When an O atom (bonded to 2 Ga and 1 Zn; 2.96 Å from the defect) at an O vacancy holding one H (charge -1; as H on metal; the missing O was bonded to 1 In, 1 Ga and 1 Zn; nearest metals Zn at 1.6 Å, Ga at 2.1 Å, In at 2.7 Å, In at 3.6 Å and In at 3.7 Å) in low-density a-InGaZnO₄ (ρ = 5.24 g/cm³) is calculated with r2SCAN (remark: such values missed their lab check; a learned potential made the glass; metals trap two of the electrons, and in HSE06 such forms are almost never as stable as charge +1; includes a lasting rearrangement of the glass), the ¹⁷O quadrupole coupling constant (C_Q) is 5.73 MHz and the electric field gradient asymmetry parameter is 0.60.